## F$_{2}$La$_{2}$SSe (P4mm, No. 99), (1,1) superlattice
PBEsol results
formation energy: -3.08 eV per atom

## GeNiSi (P4/mmm, No. 123), (2,2) superlattice
SevenNet-0 (machine-learned potential) results
formation energy: -0.30 eV per atom

## Co$_{2}$Fe$_{2}$IrNi (P2, No. 3), (1,1) superlattice
r²SCAN results
remark: doubtful: it includes the strain energy of another functional's geometry
formation energy: -0.01 eV per atom

## Br$_{4}$Cl$_{2}$Na$_{2}$Nb (C2/m, No. 12)
PBEsol results
average volume per atom: 27.6 Å^3/atom

## LaRhSr (Cmcm, No. 63)
SevenNet-l3i5 (machine-learned potential) results
isotropic shear modulus μ (Hill approximation): 11.11 GPa
isotropic Young's modulus in the Voigt–Reuss–Hill (VRH) scheme: 29.74 GPa
maximum zone-centre vibrational frequency of the computational cell: 108.7 1/cm
VRH Poisson's ratio: 0.338
polycrystalline P-wave velocity: 2.881 km/s
transverse sound velocity v$_{t}$ of the polycrystalline aggregate: 1.425 km/s

## Cu$_{4}$Ge$_{2}$S$_{3}$Se$_{3}$ (Pmm2, No. 25), (1,1) superlattice
r²SCAN results
average distance from S to its 4 nearest neighbors: 2.286 Å

## Fe$_{3}$Ge (Pm-3n, No. 223)
LDA results
formation energy: -0.12 eV per atom

## SrPb2 (P-3m1)
r²SCAN results
crystallographic density D$_{x}$: 7.918 g/cm3
mean distance to the closest neighbouring atom: 3.188 Å
lattice parameter along the a axis: 4.810 Å
length of lattice vector c: 5.255 Å
average distance from Sr to its 6 nearest neighbors: 3.397 Å

## Hf$_{3}$Ir$_{2}$Ru$_{4}$Zr$_{3}$ (P4/mmm, No. 123), (1,1) superlattice
HSE12s results
theoretical bandgap energy: 0.00 eV

## Mg2Cd4AlGa (C2/m), 2 + 2 superlattice
PET-OMAD-S (machine-learned potential) results
isotropic shear modulus μ (Hill approximation): 9.89 GPa
isotropic Young's modulus in the Voigt–Reuss–Hill (VRH) scheme: 27.93 GPa
VRH Poisson's ratio: 0.413
polycrystalline P-wave velocity: 3.287 km/s
transverse sound velocity v$_{t}$ of the polycrystalline aggregate: 1.268 km/s
elastic-constant Debye temperature T$_{D}$: 157.5 K

## As$_{2}$BaCaCd$_{2}$MgSb$_{2}$Sr (Cm, No. 8), (1,1) superlattice
HLE16 results
electron band mass: 0.40 m0

## In$_{2}$IrSn$_{2}$ (Aea2, No. 41), (1,1) superlattice
PBEsol results
average distance from In to its 9 nearest neighbors: 3.111 Å